First-principles data

clean Si0.75Ge0.25(001)-2×1, strained to the lattice of Si (−1.0%), reaction SiH4(g) → SiH3* + H* (dissociative adsorption) at the two atoms of one dimer (bare Si and bare Si), 2.36 nm² cell by RPBE//r2SCAN+rVV10 (remark: not checked against measurements; one random arrangement of the alloy) → adsorption energy before reaction (negative if bound) -0.01 eV, reaction energy (from the separated reactants to the product) -1.61 eV
Sn at the Σ17 (530)[001] symmetric tilt boundary in bcc Mo, most open Mo substitutional site, solute coverage 1/0.87 nm⁻² by r2SCAN (remark: this method missed its lab check) → segregation energy from a substitutional site in bulk Mo (negative if bound) -0.76 eV
clean α-Al2O3(0001), reaction Al* + CH3COOH(g) → Al(CH3COO)* + H* (on O) at a top Al atom (originally bonded to 3 O), simulation cell with a 1.37 nm² cross-section parallel to the surface by ωB97M-V//r2SCAN+rVV10 (remark: not checked against measurements) → reaction energy of the ligand's uptake -2.30 eV
bare Rh(111), Cl atom (bonded to Si, and to Rh of the surface; one of 4 alike) of intact adsorbed Si2Cl6, coverage 1.01 per nm² by r2SCAN on r2SCAN+rVV10 geometries (remark: at best metastable, as a reacted form is lower) → Bader charge of Cl (ground state) -0.70 e, Bader charge of Cl (with the core hole, counting its charge) -0.13 e, adsorbate's gain of Bader electrons with the core hole (which overstates the charge transfer) 0.64
clean Ir(111) surface, Si atom (in Cl2Si; bonded to 2 Cl, and to 3 Ir of the surface) of reacted SiHCl3 (split into Cl2Si (on Ir), H (on Ir) and Cl (on Ir)), 0.98 nm⁻² coverage by r2SCAN ΔSCF on r2SCAN+rVV10 geometries (remark: not checked against measurements; other products may be lower) → core-level Si 2p3/2 binding-energy shift (relative to Si bonded to H and 3 Cl in gaseous SiHCl3, after adding the adsorbate-free surface's work function) -3.20 eV, initial-state part of the Si 2p3/2 shift (relative to Si bonded to H and 3 Cl in gaseous SiHCl3, after adding the adsorbate-free surface's work function) -0.02 eV, final-state (screening) part of the Si 2p3/2 shift (relative to Si bonded to H and 3 Cl in gaseous SiHCl3, after adding the adsorbate-free surface's work function) -3.18 eV
OSG (SiCOH) with two methyl groups per three Si atoms (modeled as Si27C18O45H54), one NO molecule by rev-vdW-DF2 on r2SCAN+rVV10 geometries (remark: not checked against measurements; the glass is a bond-switching model; the search can miss sites where the gas takes an electron or reacts; in some cells a structure isn't fully relaxed) → solution energy at the lowest site (from the free gas, negative if bound, median over 5 cells) -0.26 eV
amorphous In-Ga-Zn-O (In:Ga:Zn = 3:1:1), In atom (with a share of the trapped electrons; neighbours O at 2.18, 2.19, 2.25, 2.26 and 2.63 Å; nearest metal In at 2.81 Å; 2.8 Å from the defect) at interstitial H (charge -1; as a hydroxyl; nearest metals In at 2.5 Å, Zn at 2.7 Å, In at 2.7 Å, In at 2.8 Å and In at 3.1 Å) by r2SCAN (remark: a learned potential made the glass; it may ionize in a larger cell; metals trap two of the electrons, and in HSE06 such forms are almost never as stable as charge +1; includes a lasting rearrangement of the glass) → gain of s electrons in the atom's sphere (relative to the same atom without the defect) 0.09
pseudomorphic Ta overlayer on Ru(0001) by rev-vdW-DF2 (remark: the same calculation in r2SCAN+rVV10 missed its lab check on wetting) → energy per atom to add monolayer 1 from the unstrained bulk metal (negative if it wets) 0.20 eV, energy per atom to add monolayer 2 from the unstrained bulk metal 0.29 eV, energy per atom to add monolayer 3 from the unstrained bulk metal 0.43 eV, change in surface energy from the first monolayer, against the bulk metal 0.51 J/m², binding energy per atom of the first monolayer against free atoms (positive if bound) 8.05 eV, energy per atom to bury the first monolayer under the substrate's top layer -0.13 eV
gas-phase dissociation MoO2Cl(NMe2)⁺ → MoO2(NMe2)⁺ + Cl by ωB97M-V//ωB97X-D3(BJ) (remark: not checked against measurements) → dissociation energy at 0 K 3.26 eV
amorphous SiBCN with 8% H (modelled as Si28B24N54C8H10), reaction B-C + HF → B-F + H-C of one molecule with one B-C bond, at one 1.55 Å bond picked for a low transition state, with the attacked B bonded to 2 N and 1 C, and the leaving C to 3 B and 1 Si at angles of 93°, 99° and 105° to the bond by r2SCAN on r2SCAN+rVV10 geometries (remark: the same calculation in r2SCAN+rVV10 missed its lab check on reaction energies; the glass is a bond-switching model; this glass's gap and easiest reactions may be those of defects) → reaction energy (from the free gas and the empty glass, negative if favourable) -0.44 eV
gaseous InF3(NMe3) by PBE0-D3(BJ) → dipole moment 6.34 D, HOMO energy -9.04 eV, computed HOMO-LUMO gap 7.44 eV, zero-point energy 337.8 kJ/mol, standard entropy at 298 K 439 J/(mol K), harmonic wavenumber of the strongest infrared band 589 cm-1
bixbyite In2O3, V_In defect, charge -2, spin 1/2, on the In site with 6 O at a mean 2.19 Å, about C1 symmetry, nucleus: In with 6 O at 2.09 to 2.28 Å, 4.91 Å from the atom with the most spin by r2SCAN on HSE06 geometries (remark: this charge is never the stable one) → quadrupole coupling eQVzz/h of ¹¹⁵In -129 MHz, net spin on the atom (in its Voronoi cell) -0.001 electrons
clean Ru(0001) surface, F atom (bonded to 2 Ru of the surface) of reacted NF3 (split into N (on Ru) and 3 × F (on Ru)), 0.99 nm⁻² coverage by r2SCAN ΔSCF on r2SCAN+rVV10 geometries (remark: not checked against measurements; other products may be lower) → core-level F 1s binding-energy shift (relative to F bonded to N in gaseous NF3, after adding the adsorbate-free surface's work function) -6.97 eV, initial-state part of the F 1s shift (relative to F bonded to N in gaseous NF3, after adding the adsorbate-free surface's work function) -2.83 eV, final-state (screening) part of the F 1s shift (relative to F bonded to N in gaseous NF3, after adding the adsorbate-free surface's work function) -4.14 eV
3C-SiC [F-43m], F on C's site, 3C polytype, charge +2, spin 1/2, about C3v symmetry, nucleus: C with 4 Si at 1.87 to 1.89 Å, 4.53 Å from the atom with the most spin, mean of 6 alike by HSE06 (remark: probably depends on the cell's size) → isotropic ¹³C hyperfine coupling a 15.2 MHz, axial ¹³C hyperfine coupling b (A∥ = a + 2b) 0.15 MHz, net spin on the atom (in its Voronoi cell) 0.004 electrons, net s spin on the atom (in its PAW sphere) 0.002 electrons, net p spin on the atom (in its PAW sphere) 0.001 electrons
diamond-cubic Ge [Fd-3m], In on Ge's site, in its lowest form at each charge by DD-r2SCAN → relaxation volume (charge -1, Fermi level at the valence band top) 11.4 Å³, relaxation volume (charge -1, Fermi level at the conduction band bottom) 3.7 Å³, slope of the formation energy with tensile biaxial strain in the (001) plane (charge -1, Fermi level at the valence band top) -68 meV/%, slope of the formation energy with tensile strain under uniaxial stress along [110] (charge -1, Fermi level at the valence band top) -34 meV/%
gas-phase reaction [PbMe2]2 → 2 PbMe2 by ωB97M(2)//PBE0-D3(BJ) (remark: not checked against measurements) → dissociation enthalpy at 298 K 55.3 kJ/mol
N vacancy close to the Si(001)/Si4O5N2 interface, 1.0 Å from interface 2 in a-Si4O5N2, coordinated by 3 Si by HSE06 (remark: one site in one model; one charge is only metastable; the defect moves or rebonds away from this site; this method missed its lab check) → vertical level above valence band of Si (charge -1 to 0) 1.06 eV, relaxation energy after the vertical transition (charge -1 to 0) 0.20 eV, mass-weighted displacement ΔQ between the charge states (0/-1) 2.1 amu^½ Å
clean Cu(111) surface, surface Cu atom (bonded to 9 Cu, and to C of the adsorbate; 0.1 Å above the adsorbate-free surface's top heavy atom; one of 3 alike) beside intact adsorbed CF, 1.14 nm⁻² coverage by PBEsol ΔSCF on r2SCAN+rVV10 geometries (remark: its lab check passed, but had no case like this) → core-level Cu 2p3/2 binding energy (from the Fermi level, calibrated to one measured line) 933.01 eV, core-level Cu 2p3/2 binding-energy shift (relative to the substrate's own line) 0.20 eV
Zr-doped SrTiO3 perovskite (4 Zr replacing Ti per 8 f.u.), one SQS supercell, zero stress, Cc symmetry, a_pc ≤ b_pc ≤ c_pc by PBEsol (remark: not checked against measurements; omits the quantum motion that keeps real SrTiO3 non-polar; includes local shifts around the defects) → mean polar displacement of Ti along a 0.065 Å, mean polar displacement of Ti along b 0.090 Å, mean polar displacement of Ti along c 0.090 Å
HfO2 (polar orthorhombic, No. 29) doped with Lu and Ta on 6.25% and 6.25% of the cation sites respectively, zero stress, single Hf28Lu2Ta2O64 SQS, single domain, axis 1 ∥ long axis, axis 3 ∥ P (fluorite reference) by HSE06 (remark: not checked against measurements) → elastic constant C44 97 GPa, elastic constant C55 89 GPa, elastic constant C66 132 GPa
SiH2F-H + H2O2 reaction (Si–H oxidation, aqueous), 3 extra explicit H2O, [etchant] = 1 M, multistep oxidation pathway by LC-ωPBE-D3(BJ)/SMD//B3LYP-D4 (remark: this method missed its lab check) → Gibbs energy of the reactant complex relative to the separated reactants (25 °C) 24.1 kJ/mol, Gibbs energy of the first intermediate relative to the separated reactants (adduct, 25 °C) 17.5 kJ/mol, Gibbs energy of the second transition state relative to the separated reactants (2 H transfers, 25 °C) 44.5 kJ/mol, Gibbs energy of the second intermediate relative to the separated reactants (adduct, 25 °C) 37.6 kJ/mol, Gibbs energy of the third transition state relative to the separated reactants (Si-O forms, H-O forms, Si-H breaks and O-O breaks, 25 °C) 119.6 kJ/mol, Gibbs energy of the product complex relative to the separated reactants (25 °C) -430.6 kJ/mol
melt-quenched amorphous InGaZnO4 (quench rate 270 K/ps), O atom (bonded to 2 In and 1 Ga; 3.10 Å from the defect) at an O vacancy (charge 0; the missing O was bonded to 1 In, 1 Ga and 1 Zn; nearest metals Zn at 1.3 Å, Ga at 2.0 Å, In at 2.4 Å, Ga at 3.2 Å and Ga at 3.5 Å) by r2SCAN (remark: not checked against measurements; a learned potential made the glass; with the core hole its sign may differ) → initial-state O 1s binding-energy shift (relative to its element's mean in the defect-free film) -0.07 eV, initial-state O 1s binding-energy shift (relative to the same atom without the defect) 0.17 eV
amorphous Ga-Zn-O with Ga:Zn = 2:1, H atom (of a hydroxyl; nearest O at 1.010 and 1.61 Å; its O has Ga at 2.10 Å (which has 5 O), Ga at 2.10 Å (3 O), Ga at 2.13 Å (5 O)) at interstitial H (charge -1; as a hydroxyl; nearest metals Ga at 2.4 Å, Ga at 2.4 Å, Ga at 2.5 Å, Ga at 2.5 Å and Ga at 2.6 Å) by LAK on r2SCAN geometries (remark: such values missed their lab check, which had only other elements; a learned potential made the glass; metals trap two of the electrons, and in HSE06 such forms are almost never as stable as charge +1) → quadrupole coupling C_Q of ²H 0.164 MHz, field-gradient asymmetry η 0.07
amorphous In-Ga-Zn-O (In:Ga:Zn = 2:3:1), O atom (bonded to 3 Ga at 1.83 to 1.96 Å), quenched structure 2, no defects by LAK on r2SCAN geometries (remark: such values missed their lab check; a learned potential made the glass) → quadrupole coupling C_Q of ¹⁷O 4.89 MHz
Zr [#194], shear displacement of 1/3[-12-10] across the (10-11) slip plane by PBEsol on r2SCAN geometries (remark: not checked against measurements) → unstable stacking fault energy (also relaxed sideways) 601 mJ/m²
isolated Al adatom on P21/m-phase AuAl(10-1) with Al/Au termination, β = 92° unit cell, ideal cut with the energetically most stable termination by RPBE (remark: the same calculation in r2SCAN missed its lab check on pure metals' adatoms; a lower path may exist; may depend on the cell's size; this ideal face wouldn't be stable in equilibrium) → migration barrier (across [010]) 0.93 eV
two-atom system of uncharged He and Ni in free space, best candidate found for the electronic ground state by scalar-relativistic r2SCAN → highest occupied orbital energy (0.25 Å apart) -5.83 eV, highest occupied orbital energy (0.3 Å apart) -5.92 eV, highest occupied orbital energy (0.35 Å apart) -6.05 eV, highest occupied orbital energy (0.4 Å apart) -6.19 eV, highest occupied orbital energy (0.45 Å apart) -5.96 eV, highest occupied orbital energy (0.5 Å apart) -5.75 eV
polar orthorhombic (Pca21) ZrO2 with Ba on 3.12% of the cation sites and compensating vacancies on 1.56% of the O sites, (001) film at +2% biaxial strain, one quasi-random Zr31BaO63 cell, uniform polarization reversal through the tetragonal structure by r2SCAN+rVV10 (remark: the tetragonal structure is no minimum here, so the path may pass by others) → volume per cation site (at the transition state) 35.40 Å³, computed band gap (at the transition state) 4.1 eV
gas-phase reaction Mo(NMe2)6 + H2O → Mo(NMe2)5(OH) + HNMe2 by r2SCAN-D4//PBE0-D3(BJ) (remark: not checked against measurements) → reaction enthalpy at 298 K -21.3 kJ/mol
gaseous Al(CH3O)I2, 10 Pa in 100 Pa N2 by unimolecular rate theory on r2SCAN-D4//PBE0-D3(BJ) (remark: the same calculation in ωB97M-V missed its lab check on main-group rates) → log10 of the total one-step unimolecular decomposition rate in s⁻¹ (100 °C) -13.7, log10 of the total one-step unimolecular decomposition rate in s⁻¹ (200 °C) -7.4, log10 of the total one-step unimolecular decomposition rate in s⁻¹ (300 °C) -3.7, log10 of the total one-step unimolecular decomposition rate in s⁻¹ (400 °C) -1.2, temperature at which the total one-step unimolecular decomposition rate reaches 0.01 s⁻¹ 365 °C
gas-phase dissociation GaF3(SMe2)⁺ (in loosely held pieces) → GaF3⁺ + Me2S by ωB97M-V//ωB97X-D3(BJ) (remark: not checked against measurements) → dissociation energy at 0 K 5.59 eV
pristine (100) surface of TiN, bis(ethylcyclopentadienyl)ruthenium adsorbed on a full inhibitor layer of hexanethiol (bound by HexSH → C6H13S* + ½ H2; 5.6 per nm²), cell footprint 1.78 nm² by rev-vdW-DF2//r2SCAN+rVV10 (remark: not checked against measurements; its electronic state is in doubt) → molecular adsorption energy (negative if bound) -0.43 eV